Calculated properties

At the HSE06 level, Sn4Hf3Ni4Ac4F8 (space group #156) shows a Young's modulus in HSE06 of 109 GPa, a shear modulus in HSE06 of 41 GPa, a bulk modulus in HSE06 of 103 GPa and an acoustic impedance of 37.6 MRayl. At the r2SCAN+U level, HfFeNiO5 (space group #7) shows a formation energy of -2.25 eV per atom. At the r2SCAN+rVV10 level, InAlSe2 (space group I4/mcm) shows a volume of 25.3 Å³ per atom. According to r2SCAN, SnZr2Sb3 (space group #115) has a shear modulus of 42 GPa and a Young's modulus of 109 GPa. According to r2SCAN+rVV10, GaZn2SbN4 (space group #33) has a formation energy of -0.22 eV per atom. At the r2SCAN level, AgSnF5·H2O (space group #7) shows a shear modulus of 12 GPa and a Young's modulus of 30 GPa. According to r2SCAN+rVV10, Co2TeO6 (space group P-31m) has a formation energy of -1.19 eV per atom. According to HSE06, Al4GeO8 (space group P21/c) has a theoretical least direct gap of 5.89 eV, a density of 4.58 g/cm³ and an energy above competing phases of 39 meV/atom. In experiments on Al4GeO8 (phase not stated), the density is 3.63 g/cm³. According to r2SCAN+rVV10, Ni2La2Te5 (space group #5) has a density of 6.90 g/cm³, an energy above competing phases of 141 meV/atom, a cohesive energy of 4.42 eV/atom and a states at Fermi level of 0.46 per eV per atom. At the r2SCAN level, NiCu2 (space group Immm) shows a bulk modulus of 186 GPa. According to r2SCAN, Co9H7 (space group #162) has a theoretical band gap of 0.00 eV. According to r2SCAN, BiSc2Te (space group #194) has a formation energy of -1.09 eV per atom. At the r2SCAN level, Cu5O4F (space group P1) shows a largest atomic moment of 0.61 μB and a lead of parallel spins over the best other order of -46 meV per magnetic atom. According to r2SCAN, Mo2PdCu (space group P4mm) has a volume of 14.5 Å³ per atom. According to PBEsol+DMFT at 600 K with no U on the anions, distorted infinite-layer FeCaO2 (double counting: following, bands: pbesol, kelvin: 600) has a magnetic ions' share of the states at the poorer edge of the gap by DMFT, taken as 0 if there is no gap or a wide band sets it of 67 %. According to r2SCAN, SnZrNi2 (space group #225) has a formation energy of -0.50 eV per atom. According to r2SCAN, famatinite-type Ga3InN4 has a formation energy of -0.48 eV per atom. At the r2SCAN+rVV10 level, ScMgCl4 (space group #164) shows a density of 2.66 g/cm³, an energy above competing phases of 6 meV/atom and a cohesive energy of 4.11 eV/atom. According to r2SCAN+rVV10, the (110) facet of Sn3CaSe4 (space group #221) has a surface energy of 0.44 J/m². According to r2SCAN, LiLa2V3O6(CO3)2 (space group P-1) (remark: the magnetic order is undecided) has a largest atomic moment of 1.38 μB, a magnetisation of 0.10 T and a lead of parallel spins over the best other order of -79 meV per magnetic atom. At the r2SCAN+rVV10 level, AlN2O6F (space group #15) shows a formation energy of -1.24 eV per atom. At the r2SCAN level, InMgO2 (space group #166) shows a density of 5.25 g/cm³, an energy above competing phases of 216 meV/atom and a cohesive energy of 4.49 eV/atom. According to r2SCAN+rVV10, TiLaSbS6 (space group #2) has a density of 4.12 g/cm³, an energy above competing phases of 111 meV/atom, a cohesive energy of 4.59 eV/atom and a states at Fermi level of 0.04 per eV per atom. At the r2SCAN level, zinc blende VN (space group #216) shows a net magnetic moment of 0.00 μB per atom.